First-principles data

[r2SCAN+rVV10 with HSE06 band edges] cubic magnesium germanide (111)/tetragonal tellurium dioxide (110): valence-band edge of Mg2Ge above that of TeO2 = 2.65 eV, conduction-band edge of Mg2Ge above that of TeO2 = -1.05 eV
[r2SCAN+rVV10 with HSE06 band edges] cubic strontium fluoride (110)/cubic holmium oxide (110) (remark: 4f levels left out): valence-band edge of SrF2 above that of Ho2O3 = -3.05 eV, conduction-band edge of SrF2 above that of Ho2O3 = 0.48 eV
[r2SCAN+rVV10 with HSE06 band edges] monoclinic molybdenum dioxide (010)/cubic germanium(100) contact (remark: this method failed a lab check: a barrier's change between two metals on one substrate): Schottky barrier Φn = 0.88 eV, Schottky barrier Φp = -0.21 eV
[r2SCAN+rVV10] triclinic HZO(110) [baddeleyite (110)] grown on orthorhombic platinum tetrafluoride (010): ideal work of separation (W_sep) = 1.12 J m-2, shortest film–substrate distance = 1.96 angstrom, interface dipole = -3.91 eV
[HSE06 + SOC] interface of InxGa1−xAs (x = 0.5625) with indium phosphide, strained to GaAs0.5625Sb0.4375 (001): conduction-band edge of InP above that of In0.5625Ga0.4375As = 0.317 eV, valence-band edge of In0.5625Ga0.4375As above that of InP = 0.462 eV, calculated energy gap of In0.5625Ga0.4375As = 0.615 eV, calculated energy gap of InP = 1.394 eV
[r2SCAN+rVV10 with HSE06 band edges] P63/mmc MoS2(0001) on P4mm PbTiO3(100): valence-band edge of MoS2 above that of PbTiO3 = 0.10 eV, conduction-band edge of MoS2 above that of PbTiO3 = -1.31 eV
[r²SCAN] zirconium diboride on a Cd2SeTe(001) substrate: specific interface energy γi = 1.21 J m-2
[r²SCAN] a-Al2O3 with a largely disordered BaNb overlayer, interfacial oxygen 7 nm⁻² (remark: a learned potential made the glass; this method failed its lab check): effective workfunction Φ_eff = 3.250 eV
[r2SCAN+rVV10 with HSE06 band edges] rhodium(001)/yttrium phosphate (100) interface: Schottky barrier Φn = 4.01 eV
[r2SCAN with HSE06 band edges] ErSb on Ga2AsSb(001) (remark: this method failed a lab check: a barrier's change between two contacts on one III–V crystal; this method failed a lab check: a barrier's change between two nitrides or other such compounds on Si or Ge; 4f levels left out): Schottky barrier Φn = 0.46 eV, Schottky barrier Φp = -0.05 eV
[r2SCAN+rVV10 with HSE06 band edges] cubic aluminum arsenide (100)/cubic beryllium telluride (100), coincidence cell 2 (remark: this method missed its lab check): conduction-band edge of AlAs above that of BeTe = -1.03 eV
[r2SCAN+rVV10] hexagonal tungsten carbide (10-11) grown on trigonal CaCd2As2(0001): shortest film–substrate distance = 2.55 angstrom, interface dipole = 0.68 eV